C2Si (P3m1), (11-20) surface, 4.4 Å film by r2SCAN -> mean nearest-neighbour distance 1.636 Å, slab thickness d between the centres of the outermost atoms 3.260 Å, shortest interatomic distance d_min 1.403 Å
Al1 In1 P2 (010) (Pmc2₁), 6.9-Å-thick slab by HSE06@PBE (remark: doubtful: the step to a band edge, which was taken from another method's bands, may not hold here) -> conduction band minimum below the vacuum level 3.58 eV
Al3 As5 In2 (112̄0) (R3m), 8.3-Å-thick slab by PBEsol -> surface energy σ 0.64 J/m²
O8 Si2 Ta1 Y1 (I4̄), neutral Si vacancy (V(Si)) (site 1 of 2), relative to the pure elements, supercell of 24 atoms by PBEsol -> defect formation enthalpy ΔHf 13.84 eV